Simulation summary

hexagonal Hf<sub>4</sub>GeC<sub>2</sub>As (space group P-6m2, #187) was studied in DFT-r2SCAN, where its stiffness coefficient c<sub>11</sub> equals 293 GPa, its stiffness coefficient c<sub>12</sub> equals 86.2 GPa, its stiffness coefficient c<sub>13</sub> equals 119 GPa, its stiffness coefficient c<sub>33</sub> equals 310 GPa and its stiffness coefficient c<sub>44</sub> equals 128 GPa.
Within r²SCAN+U, rhombohedral Ce<sub>6</sub>AmO<sub>12</sub> (space group R-3, #148) is found to have a shortest Am–O bond length of 2.29 Å and a shortest Ce–O bond length of 2.30 Å.